Computed values

Crystal	Symmetry	Case	Theory	ΔHf (EF = E_VBM + Eg/2) [eV]
GaSe	P-6m2	I on Se's site, site 2g at 0 0 0.35, in the growth that favours it most	r2SCAN+rVV10 with HSE06 band edges	1.42
tetragonal BeCN₂	I4̄m2, #119	N-site vacancy (V_N), reservoirs: phases into which the host would decompose	r2SCAN with HSE06 band edges	3.08
monoclinic SnTaO₃	C2, #5	H interstitial (Hᵢ), in the growth regime where the defect forms most readily	r2SCAN with HSE06 band edges	-0.01
tetragonal ordered MgTe₀.₅Se₀.₅	I4̄2d, #122	Mg-site vacancy (V_Mg), in the growth regime where the defect forms most readily	r2SCAN+rVV10 with HSE06 band edges	1.80